| Formula | Case | Functional | Remark | Quadrupole coupling C_Q of ⁷¹Ga [MHz] |
|---|---|---|---|---|
| amorphous InGaZnO4 (cooled at 270 K/ps) | Ga atom (bonded to 5 O; 3.65 Å from the defect) at an O vacancy (charge +2; the missing O was bonded to 1 In, 2 Ga and 1 Zn; nearest metals Ga at 2.1 Å, In at 2.2 Å, Ga at 2.3 Å, Zn at 2.4 Å and Ga at 3.6 Å) | HSE06 on r²SCAN geometries | such values missed their lab check; a learned potential made the glass | -13.6 |
| non-crystalline Ga2O3 | Ga atom (bonded to 5 O at 1.87 to 2.16 Å), defect-free, quenched sample 1 | LAK on r²SCAN geometries | such values missed their lab check; a learned potential made the glass; the sign means little, as η is near 1 | 17.5 |